LaAu3Zn5 (P63/m); r2SCAN; formation enthalpy -0.46 eV per atom
Ag3GaSiO5 (P21/c); r2SCAN; mass density 6.07 g/cc; energy relative to competing phases 51 meV/atom; cohesion energy 4.50 eV per atom
calcium magnesium oxide (Ca2MgO3) (Cmc21); r2SCAN; formation enthalpy -3.08 eV per atom
(111)-oriented intermetallic TmFePd6 surface (Fm-3m); r2SCAN; E_surf 1.52 J/m²
potassium iridium silicide (KIrSi) (P4/nmm); r2SCAN+rVV10; shear modulus μ 25 GPa; modulus of elasticity in tension 60 GPa
intermetallic Nb2Pd (I4/mmm); the learned potential PET-MAD, at its own relaxed structure and not DFT's; volume after relaxation with a machine learning potential 16.93 Å³/atom; formation energy from a machine learning potential at its own optimized geometries -0.197 eV per atom; machine-learned force field energy above the hull of competing phases at MLFF-optimised geometries 32 meV/atom
titanium iridium oxide (TiIr2O6) (Pnnm); r2SCAN (remark: the magnetic order is undecided); largest local moment 0.26 μB; magnetization 0.00 T; Fermi-level spin polarization magnitude 0.00 %; energy of the lowest non-ferromagnetic order relative to the ferromagnetic state -3 meV per magnetic atom
Nb2V4InSn (P4/mmm); PBEsol; formation enthalpy 0.01 eV per atom
intermetallic BaV3Rh5 (P21/m); r2SCAN (remark: the magnetic order is undecided); largest local moment 1.00 μB; magnetization 0.12 T; Fermi-level spin polarization magnitude 19 %; energy of the lowest non-ferromagnetic order relative to the ferromagnetic state 2 meV per magnetic atom
palladium hafnium oxide (PdHfO4) (P21); r2SCAN; magnetization M 0.00 μB/atom
intermetallic Co6Ni3In14 (C222); LDA; cell volume per atom 17.3 Å³/atom
PtVSbS6 (P-1); HSE06+D3; magnetization M 0.00 μB/atom